Calculated properties

When MgHg2CdSe4 [I-42m] is calculated with HSE06 with spin-orbit coupling where it matters, averaged at 300 K, over all directions, the average hole effective mass (HSE06) is 0.78 m_e.
When ZnAu2O4 [I4_1/amd] is calculated with r²SCAN+U+rVV10, the shear elastic modulus is 28 GPa and the Young's modulus is 77 GPa.